Computed values

Crystal & Symmetry & Theory & Frequency of the lowest Γ-point optical mode (negative values denote imaginary frequencies) [1/cm] \\
\hline
orthorhombic Pb$_{2}$BeS$_{3}$ & Immm & PET-OMat-S (machine-learned potential) & -276.0 \\
tetragonal Al$_{2}$Hg$_{2}$Sr & I4/mmm & MACE-MPA-0 (machine-learned potential) & 41.06 \\